Simulation summary

We ran HSE06 on a (110) slab of Hf5MnFe4 intermetallic (space group P4/mmm) (6.6 Å thin film) and found that its calculated band gap is 0.00 eV.
We ran HSEsol on a (100) slab of ordered CdS0.5Te0.5 (space group Pmn2_1) (8.7 Å thin film) and found that its calculated band gap is 2.32 eV.
We ran HSE06 on a (010) slab of ordered Cd0.25Zn0.75Te (space group Cm) (8.7 Å thin film) and found that its calculated band gap is 2.53 eV.
When a sheet of Hf4VS8Se2 (space group Cm) (1 layer) is calculated with HISS, the calculated band gap is 1.32 eV.
When a (311) slab of L12 Fe3Ga (5.4 Å thin film) is calculated with HSE06, the calculated band gap is 0.00 eV.
When Ti3MoGa2 intermetallic (space group P4/mmm) is calculated with HSEsol, the calculated band gap is 0.00 eV.
When Ta2W3S8Se2 (space group Cm) is calculated with rVV10, the calculated band gap is 0.00 eV.
We ran M06-SX on KNiCl3 (potassium nickel chloride) (space group C2/m) (remark: doubtful: the run may have ended in a false, metastable or unconverged electronic or spin state) and found that its calculated band gap is 1.26 eV.
We ran PBEsol on Yb2Ni4As3P (space group Amm2) (remark: doubtful: it relaxed to a cell whose proportions differ from the given one's by over 8%) and found that its calculated band gap is 0.00 eV.
When Li3SbO4 (space group P2/c) is calculated with HSE06, the calculated band gap is 5.17 eV.
We ran r2SCAN-L on an ultrathin sheet of FeRhSe2 (iron rhodium selenide) (space group P-4m2) (2 monolayers) and found that its calculated band gap is 0.00 eV.
When the (110) surface of Hf2RhAu3 (space group P4mm) (9.8 Å film) is calculated with PBEsol, the calculated band gap is 0.00 eV.